Relaxed structures from a DFT study of interstitial H near the interface of SiO2 on the polar faces of 4H-SiC (model 3)

They can include metastable forms and reference structures, such as a clean host or a free molecule. Learned potentials proposed many of the starting structures, and made any amorphous part.

A periodic cell (C91H9O62Si119, net moment 1 μB), relaxed in r2SCAN:
281
Lattice="11.0972 0 0 -0.4268 11.089 0 -0.2774 0.1456 26.3739" pbc="T T T"
C 4.122 4.503 0.593
C 3.27 7.491 0.572
C 0.035 0.058 0.735
C 8.03 0.795 0.661
C 5.027 1.532 0.687
C 1.957 2.191 0.741
C 10.127 3.018 0.718
C 7.134 3.771 0.667
C 1.151 5.226 0.733
C 6.31 6.714 0.746
C 5.507 9.651 0.663
C 9.295 5.971 0.784
C 0.329 8.178 0.78
C 8.508 8.991 0.81
C 2.412 10.415 0.827
Si 3.714 2.758 1.225
Si 9.77 1.269 1.266
Si 6.735 2.033 1.301
Si 0.724 3.503 1.326
Si 8.848 4.247 1.315
Si 5.849 4.987 1.296
Si 2.863 5.745 1.254
Si 8.027 7.21 1.332
Si 5.01 7.946 1.288
Si 4.186 10.89 1.27
Si -0.107 6.461 1.36
Si 2.026 8.663 1.362
Si 10.227 9.451 1.397
Si 7.172 10.19 1.361
Si 1.623 0.55 1.608
C 9.727 1.28 3.19
C 6.725 2.026 3.189
C 3.721 2.765 3.154
C 0.744 3.501 3.219
C 8.852 4.239 3.208
C 5.858 4.983 3.185
C 2.882 5.733 3.166
C -0.1 6.461 3.242
C 8.014 7.22 3.218
C 5.008 7.943 3.185
C 2.037 8.668 3.248
C 7.163 10.167 3.231
C 4.167 10.891 3.186
C 10.174 9.429 3.273
C 1.612 0.547 3.397
Si 6.299 0.302 3.84
Si 8.437 2.512 3.832
Si 5.435 3.259 3.813
Si 2.456 4.003 3.82
Si 7.575 5.478 3.832
Si 4.581 6.217 3.823
Si 6.722 8.435 3.84
Si 3.741 9.171 3.85
Si 3.342 1.051 3.875
Si 0.309 1.796 3.898
Si 10.563 4.738 3.855
Si 1.608 6.945 3.863
Si 9.723 7.698 3.872
Si 0.766 9.889 3.934
Si 8.877 10.656 3.865
C 6.3 0.297 5.732
C 8.436 2.513 5.731
C 5.441 3.257 5.714
C 2.459 3.998 5.725
C 10.569 4.738 5.749
C 7.577 5.476 5.729
C 4.585 6.216 5.721
C 6.722 8.429 5.734
C 3.74 9.173 5.745
C 3.328 1.046 5.762
C 0.318 1.788 5.777
C 1.609 6.948 5.755
C 9.718 7.695 5.763
C 0.761 9.902 5.805
C 8.868 10.651 5.756
Si 5.865 4.984 6.348
Si 1.609 0.554 6.397
Si 9.712 1.287 6.384
Si 6.724 2.024 6.351
Si 3.74 2.774 6.366
Si 0.754 3.512 6.385
Si 8.862 4.243 6.361
Si 2.885 5.717 6.37
Si -0.099 6.462 6.386
Si 8.006 7.2 6.369
Si 5.016 7.935 6.363
Si 2.039 8.668 6.398
Si 10.143 9.417 6.403
Si 7.156 10.152 6.365
Si 4.171 10.894 6.373
C 6.723 2.02 8.235
C 3.732 2.771 8.248
C 8.869 4.246 8.245
C 5.863 4.984 8.235
C 5.013 7.93 8.25
C 1.603 0.553 8.289
C 9.718 1.282 8.261
C 0.756 3.508 8.277
C 2.881 5.715 8.261
C -0.096 6.467 8.277
C 8.011 7.201 8.254
C 2.033 8.669 8.284
C 10.146 9.421 8.289
C 7.157 10.145 8.25
C 4.163 10.89 8.254
Si 10.987 0.057 8.931
Si 8.014 0.785 8.871
Si 5.005 1.536 8.866
Si 2.038 2.28 8.92
Si 10.14 3.003 8.896
Si 7.154 3.756 8.851
Si 4.158 4.486 8.894
Si 1.176 5.232 8.916
Si 9.292 5.974 8.897
Si 6.306 6.707 8.878
Si 3.309 7.431 8.901
Si 0.321 8.19 8.931
Si 8.444 8.919 8.911
Si 5.447 9.655 8.873
Si 2.455 10.399 8.898
C 8.015 0.776 10.748
C 4.995 1.534 10.747
C 7.155 3.757 10.715
C -0.114 0.063 10.844
C 2.041 2.28 10.829
C 10.137 2.996 10.784
C 4.154 4.485 10.79
C 1.169 5.229 10.818
C 9.301 5.979 10.786
C 6.31 6.71 10.763
C 3.3 7.422 10.8
C 0.322 8.198 10.847
C 8.455 8.915 10.808
C 5.445 9.647 10.76
C 2.452 10.396 10.789
Si 6.724 2.023 11.29
Si 1.605 0.548 11.433
Si 0.731 3.501 11.437
Si 8.857 4.248 11.371
Si 5.882 4.98 11.365
Si 5.015 7.915 11.375
Si 2.041 8.673 11.426
Si 7.164 10.143 11.377
Si 4.17 10.892 11.354
Si 9.682 1.296 11.473
Si 3.758 2.775 11.469
Si 2.873 5.694 11.457
Si -0.101 6.467 11.466
Si 8.015 7.181 11.455
Si 10.141 9.433 11.506
C 6.715 1.991 13.091
C 8.875 4.252 13.194
C 5.859 4.98 13.188
C 4.183 10.885 13.242
C 1.62 0.551 13.319
C 0.71 3.497 13.328
C 8.009 7.176 13.337
C 5.003 7.891 13.276
C 2.069 8.676 13.341
C 7.144 10.127 13.25
C 9.651 1.298 13.437
C 3.782 2.776 13.441
C 2.865 5.678 13.396
C -0.078 6.477 13.386
C 10.16 9.451 13.488
Si 6.326 0.334 13.749
Si 6.724 8.384 13.821
Si 3.8 9.167 13.815
Si 3.354 1.034 13.891
Si 0.3 1.766 13.931
Si 8.262 2.642 13.93
Si 5.655 3.276 13.942
Si 10.493 4.744 13.894
Si 4.622 6.128 13.869
Si 2.399 3.939 14.014
Si 1.642 6.961 14.001
Si 9.685 7.676 14.008
Si 0.827 9.933 13.997
Si 8.782 10.654 14.015
Si 7.528 5.279 14.077
C 7.111 3.565 15.174
O 6.383 0.459 15.385
O 3.447 0.802 15.531
O 10.207 4.819 15.522
O 4.76 5.987 15.499
H 9.669 7.639 15.494
O 6.491 8.378 15.45
O 0.455 1.742 15.566
O 1.829 7.152 15.644
O 1.276 9.957 15.634
O 2.108 3.793 15.66
O 3.956 9.368 15.693
O 8.421 10.629 15.657
Si 2.672 10.499 16.247
H 7.135 3.639 16.253
Si 7.076 11.094 16.454
Si 1.199 2.764 16.579
Si 5.435 8.83 16.554
Si 10.482 4.876 17.099
Si 4.64 6.059 17.089
Si 1.844 6.724 17.204
O 6.21 9.998 17.345
O 7.891 1.189 17.46
O 0.005 3.434 17.478
O 0.533 5.909 17.493
O 5.017 7.608 17.501
O 2.157 2.02 17.639
O 3.126 5.817 17.55
O 5.521 4.951 17.838
O 2.857 10.542 17.813
O 9.307 5.469 18.055
O 1.835 7.885 18.342
H 1.857 2.016 18.55
Si 7.597 1.678 18.949
O 7.046 3.194 18.974
Si 5.752 4.133 19.211
Si 9.656 6.275 19.447
O 10.539 7.658 19.41
Si 2.631 10.543 19.419
O 6.522 0.704 19.695
O 4.504 3.195 19.654
Si 0.942 8.237 19.666
O 8.993 1.613 19.773
O 1.189 9.857 19.761
O 3.077 0.964 20.033
O 8.22 6.701 20.038
O 3.858 9.633 19.957
O 6.038 5.215 20.375
O 10.466 5.194 20.365
O 5.912 7.876 20.488
Si 3.876 2.194 20.769
Si 6.811 6.567 20.803
O 1.427 7.665 21.115
Si 4.82 8.929 21.057
Si 6.293 0.603 21.31
Si 9.055 1.705 21.382
O 5.019 1.516 21.691
O 2.922 3.049 21.743
O 9.415 3.207 21.808
Si 10.369 4.505 21.823
O 5.628 10.155 21.761
O 10.129 0.672 21.995
O 7.608 1.259 21.984
O 2.78 5.698 22.072
O 3.867 8.102 22.052
Si 2.493 7.282 22.278
O 7.126 6.426 22.387
O 0.698 4.124 22.452
Si 2.299 4.253 22.623
O 9.658 5.577 22.779
O 8.742 9.647 23.248
Si 8.274 6.014 23.442
Si 9.503 11.069 23.438
O 2.023 7.614 23.83
O -0.124 11.031 24.102
O 2.72 4.189 24.198
O 8.687 7.293 24.319
Si 8.063 8.753 24.418
O 9.031 0.847 24.453
O 7.784 4.916 24.491
O 6.456 8.622 24.511
O 5.291 4.153 24.595
O 7.139 2.437 24.655
O 4.072 6.414 24.74
O 3.965 9.12 24.671
O 5.966 11.108 24.652
Si 3.167 7.743 25.037
Si 3.924 4.832 25.103
Si 7.594 1 25.184
Si 6.765 3.887 25.191
Si 5.39 9.68 25.184
Si 0.822 0.398 25.555
O 1.364 1.972 25.692
O 8.537 9.459 25.784
O 1.745 10.551 25.775
H 4.758 1.66 25.962
H 9.882 3.188 25.994
H 0.818 5.366 26.008
H 6.052 6.857 26.025
H 9.056 6.129 26.07
H 0.049 8.333 26.056

A periodic cell (C91H9O62Si119, net moment 1 μB), relaxed in r2SCAN:
281
Lattice="11.0972 0 0 -0.4268 11.089 0 -0.2774 0.1456 26.3739" pbc="T T T"
C 4.118 4.5 0.592
C 3.267 7.489 0.578
C 0.031 0.058 0.733
C 8.024 0.793 0.661
C 5.024 1.531 0.687
C 1.954 2.19 0.74
C 10.124 3.017 0.716
C 7.131 3.77 0.666
C 1.149 5.225 0.732
C 6.307 6.714 0.745
C 5.502 9.649 0.664
C 9.293 5.972 0.781
C 0.327 8.177 0.779
C 8.504 8.989 0.809
C 2.408 10.415 0.825
Si 3.711 2.756 1.226
Si 9.766 1.269 1.265
Si 6.731 2.033 1.302
Si 0.721 3.502 1.327
Si 8.845 4.248 1.314
Si 5.846 4.987 1.296
Si 2.86 5.743 1.257
Si 8.025 7.209 1.333
Si 5.008 7.945 1.292
Si 4.182 10.889 1.271
Si -0.109 6.461 1.359
Si 2.022 8.663 1.364
Si 10.224 9.451 1.397
Si 7.168 10.188 1.362
Si 1.62 0.549 1.607
C 9.726 1.28 3.188
C 6.724 2.026 3.188
C 3.72 2.765 3.153
C 0.744 3.502 3.218
C 8.852 4.24 3.205
C 5.856 4.984 3.183
C 2.882 5.733 3.167
C -0.1 6.462 3.241
C 8.014 7.22 3.217
C 5.007 7.944 3.186
C 2.037 8.669 3.248
C 7.162 10.167 3.23
C 4.165 10.892 3.185
C 10.174 9.429 3.271
C 1.612 0.547 3.396
Si 6.298 0.303 3.84
Si 8.437 2.513 3.83
Si 5.434 3.26 3.813
Si 2.456 4.004 3.821
Si 7.575 5.479 3.831
Si 4.581 6.218 3.825
Si 6.721 8.435 3.841
Si 3.342 1.052 3.876
Si 0.309 1.797 3.898
Si 10.563 4.739 3.854
Si 1.608 6.946 3.864
Si 9.724 7.699 3.871
Si 3.741 9.172 3.852
Si 0.766 9.889 3.935
Si 8.877 10.657 3.864
C 6.301 0.299 5.731
C 8.437 2.515 5.727
C 5.443 3.259 5.712
C 2.462 4.002 5.725
C 10.572 4.741 5.747
C 7.578 5.478 5.726
C 4.588 6.218 5.721
C 6.723 8.43 5.733
C 3.741 9.175 5.746
C 3.33 1.049 5.761
C 0.322 1.79 5.776
C 1.612 6.952 5.756
C 9.72 7.697 5.76
C 0.764 9.903 5.805
C 8.87 10.651 5.755
Si 6.725 2.027 6.348
Si 5.868 4.986 6.348
Si 1.613 0.555 6.398
Si 9.714 1.289 6.38
Si 3.743 2.777 6.367
Si 0.757 3.516 6.383
Si 8.864 4.245 6.357
Si 2.889 5.722 6.374
Si -0.095 6.466 6.386
Si 8.009 7.201 6.367
Si 5.016 7.938 6.367
Si 2.043 8.671 6.403
Si 10.146 9.418 6.403
Si 7.156 10.153 6.363
Si 4.173 10.897 6.377
C 6.725 2.024 8.23
C 3.738 2.776 8.248
C 8.874 4.25 8.237
C 5.868 4.987 8.232
C 8.017 7.204 8.249
C 7.159 10.146 8.245
C 1.61 0.556 8.289
C 9.721 1.286 8.255
C 0.762 3.514 8.273
C 2.888 5.723 8.265
C -0.088 6.474 8.276
C 5.014 7.934 8.254
C 2.039 8.675 8.29
C 10.152 9.422 8.288
C 4.167 10.893 8.256
Si 7.16 3.76 8.847
Si 10.992 0.06 8.923
Si 8.014 0.786 8.861
Si 5.008 1.538 8.869
Si 2.044 2.285 8.915
Si 10.146 3.009 8.886
Si 4.163 4.492 8.896
Si 1.184 5.239 8.915
Si 9.301 5.977 8.89
Si 6.311 6.71 8.875
Si 3.312 7.439 8.919
Si 0.331 8.196 8.94
Si 8.448 8.924 8.907
Si 5.45 9.659 8.88
Si 2.462 10.402 8.909
C 8.012 0.777 10.731
C 7.166 3.761 10.711
C -0.108 0.067 10.831
C 4.999 1.534 10.75
C 2.049 2.288 10.822
C 10.147 3.002 10.771
C 4.16 4.494 10.793
C 1.18 5.24 10.816
C 9.317 5.981 10.774
C 6.32 6.713 10.751
C 3.303 7.435 10.827
C 8.461 8.92 10.8
C 5.448 9.652 10.764
C 2.461 10.402 10.803
C 0.338 8.207 10.861
Si 6.729 2.027 11.285
Si 1.611 0.555 11.421
Si 9.676 1.296 11.435
Si 0.742 3.513 11.417
Si 8.871 4.254 11.364
Si 5.893 4.987 11.359
Si 8.029 7.18 11.432
Si 5.031 7.918 11.391
Si 7.165 10.144 11.377
Si 4.177 10.892 11.384
Si 3.768 2.781 11.463
Si 2.879 5.704 11.472
Si -0.091 6.475 11.467
Si 2.052 8.692 11.482
Si 10.146 9.438 11.499
C 6.723 1.996 13.084
C 8.899 4.257 13.192
C 5.875 4.985 13.181
C 7.146 10.126 13.249
C 1.618 0.574 13.309
C 0.725 3.512 13.311
C 8.038 7.165 13.298
C 5.032 7.89 13.266
C 4.19 10.885 13.274
C 9.636 1.298 13.367
C 3.794 2.779 13.433
C 2.869 5.687 13.429
C -0.064 6.485 13.391
C 2.084 8.715 13.429
C 10.159 9.46 13.469
Si 6.331 0.34 13.761
Si 0.263 1.779 13.831
Si 6.759 8.362 13.817
Si 3.364 1.032 13.881
Si 8.27 2.645 13.911
Si 5.672 3.283 13.935
Si 10.514 4.755 13.888
Si 4.644 6.143 13.866
Si 2.417 3.929 14.006
Si 1.645 6.989 14.034
Si 9.691 7.682 13.992
Si 3.862 9.16 13.957
Si 0.799 9.975 14.022
Si 8.784 10.663 13.987
Si 7.549 5.291 14.057
C 7.133 3.579 15.163
O 6.419 0.502 15.389
O 3.385 0.887 15.539
O 0.251 1.777 15.483
O 10.322 4.763 15.547
O 4.778 5.97 15.492
H 9.668 7.638 15.479
O 6.698 8.285 15.45
O 4.202 9.163 15.609
O 8.467 10.679 15.63
O 2.113 3.675 15.688
O 1.762 7.177 15.687
O 1.007 10.209 15.71
H 7.157 3.646 16.243
Si 7.11 11.093 16.438
Si 1.039 2.741 16.47
Si 5.552 8.759 16.48
Si 2.021 11.154 16.526
Si 10.537 4.886 17.129
Si 4.703 6.072 17.081
Si 1.866 6.765 17.242
O 6.304 9.95 17.293
O 1.755 1.474 17.387
O 7.918 1.188 17.459
O 5.21 7.556 17.512
O 0.069 3.426 17.552
O 0.6 5.877 17.57
O 3.178 5.898 17.558
O 5.512 4.883 17.8
O 2.71 10.533 17.819
O 9.328 5.462 18.04
H 2.081 1.589 18.308
O 1.811 7.897 18.41
Si 7.596 1.655 18.944
O 7.024 3.165 19.003
Si 5.728 4.107 19.19
O 10.493 7.647 19.435
Si 2.573 10.513 19.439
Si 9.623 6.256 19.453
O 4.456 3.172 19.598
O 6.522 0.665 19.671
Si 0.894 8.217 19.719
O 8.982 1.614 19.786
O 1.145 9.841 19.848
O 2.974 1.013 19.908
O 8.17 6.655 20.013
O 3.84 9.673 19.965
O 5.976 5.194 20.358
O 10.432 5.168 20.363
O 5.868 7.851 20.499
Si 3.819 2.189 20.722
Si 6.766 6.536 20.793
Si 4.792 8.922 21.057
O 1.357 7.633 21.165
Si 6.264 0.579 21.279
Si 9.016 1.707 21.395
O 4.937 1.443 21.613
O 2.899 3.048 21.719
O 9.386 3.203 21.836
Si 10.348 4.496 21.831
O 5.622 10.135 21.756
O 10.087 0.667 21.998
O 7.55 1.277 21.97
O 3.809 8.12 22.04
O 2.769 5.694 22.081
Si 2.459 7.273 22.301
O 7.102 6.386 22.372
O 0.682 4.118 22.451
Si 2.284 4.247 22.623
O 9.649 5.585 22.773
O 8.734 9.639 23.249
Si 8.255 6.002 23.433
Si 9.487 11.063 23.444
O 2.003 7.604 23.853
O -0.135 11.039 24.099
O 2.719 4.172 24.191
O 8.657 7.284 24.308
Si 8.048 8.747 24.418
O 9.011 0.841 24.452
O 7.784 4.898 24.484
O 6.441 8.622 24.506
O 5.287 4.156 24.591
O 7.12 2.43 24.654
O 4.058 6.408 24.737
O 3.953 9.114 24.671
O 5.948 11.106 24.653
Si 3.158 7.737 25.05
Si 3.917 4.826 25.102
Si 7.577 0.995 25.188
Si 6.758 3.882 25.192
Si 5.376 9.677 25.187
Si 0.817 0.399 25.555
O 1.36 1.972 25.69
O 8.529 9.45 25.781
O 1.739 10.551 25.771
H 4.754 1.66 25.962
H 9.881 3.188 25.992
H 0.817 5.366 26.007
H 6.048 6.858 26.024
H 9.055 6.13 26.066
H 0.049 8.334 26.055

A periodic cell (C91H9O62Si119, charge -1), relaxed in r2SCAN:
281
Lattice="11.0972 0 0 -0.4268 11.089 0 -0.2774 0.1456 26.3739" pbc="T T T"
C 8.047 0.785 0.645
C 4.129 4.491 0.621
C 3.287 7.475 0.577
C 0.05 0.047 0.735
C 5.036 1.52 0.686
C 1.967 2.178 0.739
C 10.139 3.009 0.709
C 7.136 3.758 0.655
C 1.164 5.218 0.733
C 6.322 6.705 0.749
C 5.518 9.644 0.657
C 9.305 5.962 0.771
C 0.343 8.168 0.775
C 8.521 8.976 0.803
C 2.427 10.404 0.833
Si 3.724 2.746 1.227
Si 9.782 1.258 1.253
Si 6.748 2.021 1.285
Si 0.735 3.495 1.316
Si 8.852 4.237 1.294
Si 5.857 4.977 1.293
Si 2.874 5.737 1.26
Si -0.097 6.452 1.347
Si 8.038 7.199 1.325
Si 5.022 7.938 1.281
Si 7.184 10.182 1.343
Si 4.2 10.879 1.267
Si 2.042 8.649 1.355
Si 10.238 9.441 1.389
Si 1.634 0.538 1.606
C 9.738 1.273 3.182
C 6.735 2.017 3.18
C 3.729 2.755 3.156
C 0.754 3.495 3.213
C 8.86 4.234 3.195
C 5.867 4.978 3.184
C 2.89 5.728 3.172
C -0.091 6.457 3.235
C 8.024 7.213 3.214
C 5.018 7.939 3.183
C 2.047 8.662 3.247
C 7.174 10.161 3.22
C 4.177 10.884 3.186
C 10.185 9.422 3.268
C 1.622 0.54 3.397
Si 6.309 0.295 3.831
Si 8.446 2.506 3.818
Si 5.445 3.252 3.804
Si 2.465 3.998 3.815
Si 10.571 4.733 3.842
Si 7.584 5.473 3.821
Si 4.591 6.213 3.818
Si 6.731 8.43 3.831
Si 3.75 9.165 3.846
Si 3.351 1.043 3.873
Si 0.318 1.79 3.89
Si 1.616 6.941 3.858
Si 9.733 7.694 3.863
Si 0.775 9.882 3.93
Si 8.887 10.65 3.855
C 6.308 0.293 5.726
C 8.443 2.511 5.719
C 5.449 3.254 5.705
C 2.468 3.999 5.72
C 10.578 4.739 5.739
C 7.584 5.475 5.719
C 4.593 6.216 5.716
C 6.728 8.427 5.727
C 3.746 9.172 5.743
C 8.875 10.646 5.749
C 3.335 1.043 5.76
C 0.326 1.787 5.771
C 1.616 6.95 5.752
C 9.725 7.694 5.756
C 0.767 9.9 5.804
Si 6.73 2.021 6.337
Si 8.869 4.243 6.344
Si 5.872 4.983 6.337
Si 1.616 0.552 6.393
Si 9.719 1.284 6.371
Si 3.748 2.773 6.357
Si 0.763 3.514 6.373
Si 2.893 5.72 6.364
Si -0.091 6.464 6.378
Si 8.013 7.2 6.356
Si 5.021 7.935 6.36
Si 2.046 8.669 6.4
Si 10.149 9.414 6.401
Si 7.163 10.148 6.358
Si 4.178 10.892 6.372
C 9.72 1.28 8.246
C 6.726 2.019 8.219
C 3.738 2.774 8.238
C 8.875 4.25 8.226
C 5.867 4.987 8.223
C 8.018 7.204 8.241
C 5.015 7.934 8.248
C 7.162 10.141 8.246
C 1.609 0.556 8.286
C 0.765 3.516 8.261
C 2.888 5.726 8.255
C -0.087 6.477 8.268
C 2.039 8.676 8.288
C 10.149 9.421 8.292
C 4.168 10.892 8.253
Si 7.158 3.754 8.825
Si 10.993 0.059 8.924
Si 8.012 0.783 8.855
Si 5.008 1.538 8.863
Si 2.045 2.285 8.909
Si 10.149 3.005 8.864
Si 4.156 4.491 8.88
Si 1.184 5.243 8.904
Si 9.303 5.982 8.874
Si 6.312 6.713 8.861
Si 3.311 7.441 8.915
Si 0.333 8.198 8.94
Si 8.447 8.917 8.915
Si 5.45 9.658 8.877
Si 2.461 10.404 8.909
C 8.003 0.773 10.726
C 4.995 1.539 10.744
C 10.147 2.997 10.74
C 7.159 3.758 10.686
C 6.318 6.718 10.739
C -0.113 0.069 10.833
C 2.045 2.295 10.814
C 4.145 4.494 10.772
C 1.177 5.25 10.801
C 9.318 5.989 10.759
C 3.3 7.441 10.822
C 8.455 8.91 10.828
C 5.446 9.653 10.76
C 2.456 10.413 10.8
C 0.336 8.216 10.861
Si 6.721 2.026 11.279
Si 8.877 4.25 11.3
Si 5.874 4.989 11.303
Si 1.607 0.567 11.436
Si 9.667 1.297 11.422
Si 0.738 3.523 11.4
Si 8.023 7.164 11.437
Si 5.024 7.924 11.39
Si 7.155 10.143 11.39
Si 4.174 10.896 11.384
Si 3.761 2.783 11.464
Si 2.873 5.712 11.468
Si -0.085 6.484 11.464
Si 2.05 8.707 11.49
Si 10.148 9.445 11.518
C 6.714 2.007 13.086
C 8.898 4.263 13.115
C 5.854 4.996 13.117
C 1.604 0.605 13.314
C 9.611 1.311 13.343
C 0.705 3.533 13.269
C 5.028 7.891 13.261
C 7.139 10.121 13.264
C 4.194 10.893 13.256
C 3.789 2.789 13.444
C 2.866 5.696 13.418
C -0.063 6.497 13.385
C 8.025 7.121 13.364
C 2.079 8.742 13.417
C 10.148 9.474 13.479
Si 6.319 0.345 13.773
Si 0.238 1.813 13.834
Si 3.363 1.024 13.923
Si 8.281 2.665 13.854
Si 5.645 3.31 13.887
Si 10.503 4.765 13.878
Si 7.534 5.273 13.878
Si 4.632 6.149 13.866
Si 6.736 8.363 13.855
Si 2.385 3.94 14.018
Si 1.655 7.018 14.038
Si 9.714 7.695 14.019
Si 3.853 9.176 13.962
Si 8.772 10.679 14.01
Si 0.802 10.014 14.074
C 7.161 3.739 15.102
O 6.437 0.579 15.386
O 0.07 1.923 15.438
O 3.458 0.777 15.524
O 10.147 4.802 15.493
O 4.854 5.932 15.472
H 9.698 7.661 15.501
O 6.694 8.262 15.478
O 2.034 3.71 15.639
O 4.228 9.158 15.585
O 8.441 10.722 15.642
O 1.807 7.247 15.662
O 0.983 10.28 15.702
H 7.165 3.735 16.188
Si 1.024 2.697 16.49
Si 5.533 8.758 16.507
Si 7.088 11.139 16.473
Si 2.413 0.159 16.619
Si 10.473 4.883 17.08
Si 4.682 6.041 17.075
O 1.789 1.532 17.238
Si 1.842 6.77 17.22
O 6.291 9.967 17.279
O 0.527 5.918 17.381
O 7.861 1.247 17.483
O 0.015 3.457 17.5
O 3.14 5.85 17.451
O 5.184 7.531 17.497
O 5.478 4.862 17.816
O 2.646 10.483 17.839
O 9.279 5.455 18.01
O 1.802 7.792 18.451
Si 7.583 1.717 18.992
O 7.021 3.233 19.059
H 1.555 0.534 19.266
Si 5.696 4.15 19.258
Si 9.558 6.218 19.448
O 10.513 7.524 19.462
Si 2.272 10.692 19.496
O 6.531 0.73 19.727
O 4.444 3.251 19.733
O 9.003 1.651 19.779
Si 0.926 8.063 19.809
O 8.113 6.721 19.947
O 3.644 9.584 19.859
O 1.135 9.598 20.14
O 3.483 0.824 20.377
O 10.269 5.064 20.356
O 5.936 5.314 20.351
O 5.832 7.986 20.496
Si 6.717 6.67 20.759
Si 3.99 2.216 20.925
Si 4.622 9.016 20.958
O 1.346 7.271 21.186
Si 6.289 0.643 21.344
Si 9.116 1.614 21.384
O 5.395 10.243 21.748
O 5.309 1.843 21.817
Si 10.337 4.442 21.84
O 2.96 2.983 21.916
O 9.478 3.083 21.925
O 10.222 0.592 21.966
O 7.723 1.048 22.002
O 3.776 8.123 22.031
O 2.973 5.619 22.192
O 7.116 6.503 22.334
Si 2.513 7.176 22.298
O 0.723 4.209 22.418
Si 2.319 4.229 22.687
O 9.591 5.485 22.806
O 8.777 9.604 23.241
Si 8.214 6.02 23.401
Si 9.546 11.021 23.409
O 2.047 7.514 23.87
O -0.095 10.982 24.111
O 2.628 4.199 24.305
O 8.69 7.263 24.308
O 9.075 0.791 24.448
Si 8.088 8.729 24.41
O 7.62 4.986 24.467
O 6.482 8.626 24.523
O 7.235 2.449 24.64
O 5.213 3.999 24.634
O 3.982 9.084 24.679
O 5.974 11.116 24.657
O 4.14 6.371 24.787
Si 3.203 7.693 25.033
Si 3.902 4.793 25.129
Si 7.633 0.989 25.154
Si 6.728 3.86 25.17
Si 5.401 9.677 25.167
Si 0.84 0.376 25.549
O 1.375 1.953 25.695
O 8.577 9.423 25.783
O 1.767 10.54 25.783
H 4.759 1.649 25.961
H 9.895 3.175 25.984
H 0.843 5.36 26.007
H 6.065 6.845 26.029
H 9.058 6.13 26.055
H 0.066 8.326 26.051
